{"compound": "B2MnMo2", "space_group": "P4/mbm, No. 127", "method": "r2SCAN", "lead of parallel spins with both orders on one structure [meV per magnetic atom]": -24.2, "change of the lead of parallel spins for each 1% more volume [meV per magnetic atom]": 1.26, "size of the moments with parallel spins over that in the opposed order": 1.00, "excess volume of parallel spins over the opposed order [%]": 0.14}
{"compound": "MnRu2Ta", "space_group": "Fm-3m, No. 225", "method": "r2SCAN", "lead of parallel spins with both orders on one structure [meV per magnetic atom]": -10.6, "change of the lead of parallel spins for each 1% more volume [meV per magnetic atom]": -1.99, "excess volume of parallel spins over the opposed order [%]": -0.23, "size of the moments with parallel spins over that in the opposed order": 0.98}
{"compound": "Mn3Ga2", "space_group": "I4/mmm", "method": "r2SCAN", "lead of parallel spins with both orders on one structure [meV per magnetic atom]": -63.1, "change of the lead of parallel spins for each 1% more volume [meV per magnetic atom]": 0.69, "size of the moments with parallel spins over that in the opposed order": 0.99}
{"compound": "B4Fe8Ho3Mn3", "space_group": "P6/mmm, No. 191", "method": "r2SCAN", "remark": "4f moments left out", "lead of parallel spins with both orders on one structure [meV per magnetic atom]": 54.3, "change of the lead of parallel spins for each 1% more volume [meV per magnetic atom]": 0.35, "excess volume of parallel spins over the opposed order [%]": 0.18, "size of the moments with parallel spins over that in the opposed order": 1.03}
{"compound": "Co3Ge", "space_group": "Fm-3m", "method": "r2SCAN", "lead of parallel spins with both orders on one structure [meV per magnetic atom]": 119.2, "change of the lead of parallel spins for each 1% more volume [meV per magnetic atom]": -2.42, "excess volume of parallel spins over the opposed order [%]": -1.31, "size of the moments with parallel spins over that in the opposed order": 1.02}